Computed values

HSEsol run on intermetallic TiCu2Ga [P4/mmm] (remark: doubtful: it relaxed to a cell whose proportions differ from the given one's by over 8%) finished: minimum optical phonon frequency ω_min at the Γ point (imaginary modes negative) = 116.6 cm^-1